Task: estimate the HSE result for the (11-20) surface of Mg3Ga (P-6m2) (6.4 Å film).
Answer: computed VBM–CBM gap 0.0 eV

Q: What does rVV10 give for a 2D form of PuI3 (plutonium triiodide) (Cmcm) (layer count 2) (remark: doubtful)?
A: The computed VBM–CBM gap is 0.0 eV.

Task: estimate the HSE12s result for Co3Ta (100) (I4/mmm) (7.2 Å thin film).
Answer: computed VBM–CBM gap 0.0 eV

Task: estimate the GGA-PBEsol result for HfSe3Tl2 (P21/m).
Answer: computed VBM–CBM gap 0.3 eV

Task: estimate the vdW-DF2 result for AsCaP (Pm).
Answer: computed VBM–CBM gap 0.0 eV

Task: estimate the mTASK result for Ba5O8Pb3 (I4mm).
Answer: computed VBM–CBM gap 2.9 eV

Task: estimate the DFT-LDA result for Ag2AlTi (P4/mmm).
Answer: computed VBM–CBM gap 0.0 eV

Q: What does rev-vdW-DF2 give for a 2D form of BiSbTe3 (P21/m) (number of layers: 1)?
A: The computed VBM–CBM gap is 0.8 eV.

Q: What does HSE give for Ag2Pt3 (10-11) (R-3m) (4.8 Å thin film)?
A: The computed VBM–CBM gap is 0.0 eV.

Task: estimate the HISS+SOC result for InLaO (100) (P4/nmm) (6.1 Å thin film).
Answer: computed VBM–CBM gap 0.0 eV

Q: What does HSE give for C4Hf5N (Immm)?
A: The computed VBM–CBM gap is 0.0 eV.

Q: What does HSE give for C4HfW3 (010) (C2/m) (6.2 Å thin film)?
A: The computed VBM–CBM gap is 0.0 eV.

Q: What does HSEsol give for AlCOY (11-20) (R-3m) (6.9 Å thin film)?
A: The computed VBM–CBM gap is 2.1 eV.

Q: What does GGA-PBEsol give for Cr9Mo4 (R-3m)?
A: The computed VBM–CBM gap is 0.0 eV.

Task: estimate the GGA-PBEsol result for In2Pd3Zn (101) (P4/mmm) (9.0 Å thin film).
Answer: computed VBM–CBM gap 0.0 eV

Q: What does HSE06+D3 give for Br6Cu2Te (R-3)?
A: The computed VBM–CBM gap is 2.5 eV.

Q: What does r²SCAN give for Hf2N2O (010) (P21/m) (6.8 Å thin film)?
A: The computed VBM–CBM gap is 2.2 eV.

Q: What does GGA-PBEsol give for GdPdSn (P-62m)?
A: The computed VBM–CBM gap is 0.0 eV.

Task: estimate the LDA (VWN) result for PdAg3 (P63/mmc).
Answer: computed VBM–CBM gap 0.0 eV

Task: estimate the HSE12s result for the (100) surface of SrCaNb2O6 (I-42m) (11.2 Å film).
Answer: computed VBM–CBM gap 0.0 eV

Q: What does r²SCAN give for IrRu3 (P63/mmc)?
A: The computed VBM–CBM gap is 0.0 eV.

Q: What does HISS give for Hf3InTi (001) (Cmcm) (6.5 Å thin film)?
A: The computed VBM–CBM gap is 0.0 eV.

Q: What does HSE give for Au3C6LiNa2 (R32)?
A: The computed VBM–CBM gap is 2.5 eV.

Task: estimate the HSE result for Ge4InNi3Y2 (P-4m2).
Answer: computed VBM–CBM gap 0.0 eV

Task: estimate the HSE result for BaHfS4Sr (P21/m).
Answer: computed VBM–CBM gap 3.4 eV

Q: What does HSE give for GeY (I41/amd)?
A: The computed VBM–CBM gap is 0.0 eV.
Experimentally, GeY (Cmcm) has a band gap of 0 eV (metallic, no gap).

Q: What does HSE give for CdPb2STe2 (P-3m1)?
A: The computed VBM–CBM gap is 0.7 eV.

Q: What does HSE give for a (100)-cut slab of AlPt8 (around 8 Å thick, {110} surface in the parent cubic setting, substitutional Pd on the outermost Pt sites)?
A: The computed VBM–CBM gap is 0.0 eV.

Task: estimate the GGA-PBEsol result for Ta8Zn (I4/mmm).
Answer: computed VBM–CBM gap 0.0 eV

Q: What does DFT-LDA give for the (11-20) surface of ScZn2 (P6/mmm) (8.6 Å film)?
A: The computed VBM–CBM gap is 0.0 eV.

Q: What does HSE give for Bi2LaSb2 (001) (Cmcm) (7.1 Å thin film)?
A: The computed VBM–CBM gap is 0.0 eV.

Task: estimate the r²SCAN result for Cr2Mg2O7 (C2/m).
Answer: computed VBM–CBM gap 0.4 eV